Calculated properties

CH2C* dissociation into CH2* and C* on the Al/Ru-terminated RuAl(110) surface was studied in RPBE//rev-vdW-DF2 (remark: not checked against measurements), where its surface reaction energy ΔE, each adsorbate in its own cell equals 0.26 eV.